{"compound": "LiHfCu4", "space_group": "No. 216", "method": "RPA@r²SCAN", "ΔE_f [eV per atom]": -0.05}
{"compound": "Li2CsCl3", "space_group": "Immm", "method": "HSE", "ΔE_f [eV per atom]": -2.00}
{"compound": "Ba2CdTe2F2", "space_group": "No. 115", "method": "r²SCAN", "ΔE_f [eV per atom]": -2.58}
{"compound": "Hf4ZnC2P", "space_group": "No. 187", "method": "AM05", "ΔE_f [eV per atom]": -0.86}